Computed values

ordered Ta0.5Nb0.5N in P-6, hexagonal, +1.5% equibiaxial strain in (0001); PET-MAD-S 1.6 (machine-learned potential); energy difference ΔE with respect to the unstrained lattice: 9.892 meV/atom; direction-averaged in-plane stress σ_ip (positive for tension): 9.039 GPa
Ga4TeSe2S, sheet; r²SCAN; electron band mass: 0.23 m_0